Calculated properties

Calculations on Hf<sub>4</sub>AuZn [C2/m, monoclinic] with DFT-PBEsol yield a density of electronic states g(E) within roughly 0.4 eV on either side of the Fermi level of 0.591 states/eV per atom.
With DFT-PBEsol, we obtain for Sn2Si6Ge5C3 [C2] a density of electronic states g(E) within roughly 0.4 eV on either side of the Fermi level of 0.238 states/eV per atom.
With SCAN, we obtain for a V<sub>Y</sub><sup>0</sup> center in Li<sub>3</sub>YBi<sub>2</sub> [P-3m1, trigonal] (simulation box of 36 atoms) (remark: doubtful) a density of electronic states g(E) within roughly 0.4 eV on either side of the Fermi level of 0.248 states/eV per atom.
Calculations on a Zr<sub>Hf</sub> center in C11b Hf<sub>2</sub>Cu (doped with 25% zirconium and biaxially strained by -0.8% in the (001) plane) with DFT-PBEsol yield a density of electronic states g(E) within roughly 0.4 eV on either side of the Fermi level of 0.632 states/eV per atom.
Calculations on As substituting for Se (next to 3 Mo) in TiMoSe4 [P-6m2] (6.25% As) with DFT (LDA) yield a density of electronic states g(E) within roughly 0.4 eV on either side of the Fermi level of 0.444 states/eV per atom.
With DFT (LDA), we obtain for a Hf<sub>Zr</sub> center in ZrTi<sub>3</sub>N<sub>4</sub> [Pm-3m, cubic] (1 out of 4) a density of electronic states g(E) within roughly 0.4 eV on either side of the Fermi level of 0.426 states/eV per atom.
Calculations on NbReSi [P-62m] with DFT-PBE yield a density of electronic states g(E) within roughly 0.4 eV on either side of the Fermi level of 0.587 states/eV per atom.
With DFT (LDA), we obtain for Ta<sub>2</sub>Nb<sub>3</sub>Mo [P-3m1, trigonal] a density of electronic states g(E) within roughly 0.4 eV on either side of the Fermi level of 1.064 states/eV per atom.
With DFT (LDA), we obtain for a Cu<sub>Al</sub><sup>0</sup> center in CuCoAl<sub>2</sub> [P4/mmm, tetragonal] (simulation box of 32 atoms) a density of electronic states g(E) within roughly 0.4 eV on either side of the Fermi level of 0.446 states/eV per atom.
With GFN1-xTB (tight binding), we obtain for a V<sub>S</sub><sup>0</sup> center in TiS<sub>2</sub> (titanium disulfide) [P-3m1, trigonal] (simulation box of 27 atoms) (remark: doubtful: it relaxed to a cell whose proportions differ from the given one's by over 8%) a density of electronic states g(E) within roughly 0.4 eV on either side of the Fermi level of 0.650 states/eV per atom.
With optB88-vdW, we obtain for Se at the S position (next to 2 Mo and 1 Ti) in TiMo2ReS8 [#25] (sublattice concentration 1/16) a density of electronic states g(E) within roughly 0.4 eV on either side of the Fermi level of 0.441 states/eV per atom.
Calculations on Si2CGe [P63mc] with DFT-PBE yield a density of electronic states g(E) within roughly 0.4 eV on either side of the Fermi level of 0.194 states/eV per atom.
Calculations on Ti<sub>2</sub>C (dititanium carbide) [C2/m, monoclinic] with revPBE yield a density of electronic states g(E) within roughly 0.4 eV on either side of the Fermi level of 0.642 states/eV per atom.
Calculations on In<sub>6</sub>Al [C2/m, monoclinic] with DFT (LDA) yield a density of electronic states g(E) within roughly 0.4 eV on either side of the Fermi level of 0.445 states/eV per atom.
Calculations on La5Sn3Cl [P63/mcm] with DFT-r2SCAN yield a density of electronic states g(E) within roughly 0.4 eV on either side of the Fermi level of 0.730 states/eV per atom.
Calculations on Sb substituting for Si (6-fold site) in IrPtSi2 [P21/m] (1 in 16) with DFT-PBEsol yield a density of electronic states g(E) within roughly 0.4 eV on either side of the Fermi level of 0.173 states/eV per atom.
With DFT-PBE, we obtain for Ge substituting for Al in Zr2AlN [P63/mmc] (12.5% Ge) a density of electronic states g(E) within roughly 0.4 eV on either side of the Fermi level of 0.379 states/eV per atom.
With DFT-PBE, we obtain for a Sb<sub>In</sub> center in LaIn<sub>3</sub> [Pm-3m, cubic] (x_Sb = 16.7%) a density of electronic states g(E) within roughly 0.4 eV on either side of the Fermi level of 0.572 states/eV per atom.
Calculations on L12 Mg<sub>3</sub>Sn with WC (remark: doubtful) yield a density of electronic states g(E) within roughly 0.4 eV on either side of the Fermi level of 0.431 states/eV per atom.
With AM05, we obtain for a V<sub>Si</sub><sup>0</sup> center (site 3 of 5) in Co<sub>3</sub>Ni<sub>2</sub>Si<sub>10</sub> [C2/m, monoclinic] (simulation box of 45 atoms) a density of electronic states g(E) within roughly 0.4 eV on either side of the Fermi level of 0.292 states/eV per atom.
Calculations on Ga substituting for Sn in La2SnS5 [Pbam] (1 in 4) with DFT-r2SCAN (remark: doubtful) yield a density of electronic states g(E) within roughly 0.4 eV on either side of the Fermi level of 0.143 states/eV per atom.
With rSCAN, we obtain for C15 CaAl2 [Fd-3m] a density of electronic states g(E) within roughly 0.4 eV on either side of the Fermi level of 0.480 states/eV per atom.
Calculations on La substituting for Gd in GdCo5 [P6/mmm] (1 in 6) with DFT-PBEsol (remark: not the ground state) yield a density of electronic states g(E) within roughly 0.4 eV on either side of the Fermi level of 1.453 states/eV per atom, a degree of spin polarisation around E<sub>F</sub> of -64.23 %, a total spin magnetic moment of the cell of 76.2 μ_B and a largest atomic spin magnetic moment of 6.773 μ_B.
With DFT-PBE, we obtain for a Si<sub>C</sub> center (site 5 of 5) in Al<sub>4</sub>HfZrC<sub>5</sub> [Cm, monoclinic] (1 out of 15) a density of electronic states g(E) within roughly 0.4 eV on either side of the Fermi level of 0.178 states/eV per atom.